Calculated properties

crystal, symmetry, method, remark, result
La2RhCu, P21/m, r²SCAN, -, elastic modulus c46 5.0 GPa
I2LaO2Y, "P4mm, No. 99", r²SCAN+rVV10 shifted to the HSE06 gap, -, "direct optical absorption onset E_onset at 1 μm⁻¹ 4.78 eV; calculated onset energy in excess of the band gap Eg 0.37 eV; direct optical absorption onset E_onset at 10 μm⁻¹ 5.33 eV; linear absorption coefficient (direct transitions, 589 nm) 0.00 per μm; maximum theoretical PV efficiency for a 0.5-micrometer-thick absorber (direct absorption only) 0.0 %"
Al7HfMn5, "Imm2, No. 44", r²SCAN, -, electronic DOS at the Fermi energy 0.53 per eV per atom
CoGeY, "P4/nmm, No. 129", r²SCAN, -, EFG tensor eigenvalue Vzz for Y 0.89 ×10²¹ V/m²; η of the EFG at Y 0.09; EFG tensor eigenvalue Vzz for Co -2.88 ×10²¹ V/m²; η of the EFG at Co 0.29; magnitude of CQ(Co) 29.2 MHz; highest-frequency Co NQR line 6.21 MHz
CuInSn2, "R3m, No. 160", r²SCAN, -, L* 89; CIE 1976 a* coordinate 3; CIE b* -2; chroma C* 3
Ca2ZrMoO6, P-1, r²SCAN+U, -, distance to the convex hull 31 meV atom⁻¹; density ρ 4.78 g cm⁻³
Fr4RhO5, I4, r²SCAN, -, splitting between the top valence band and the next same-spin band 0.00 eV
Al3Ir4Zn, "Pmmm, No. 47", r²SCAN, "metallic, and in good metals electrons carry most of the heat", Pugh's ratio B/G 1.86; longitudinal wave speed cL 5.48 km s⁻¹; transverse wave speed cT 3.07 km s⁻¹; average sound speed v_avg 3.41 km s⁻¹; Debye temperature θD 428 K; minimum lattice thermal conductivity κ_min 1.1 W/mK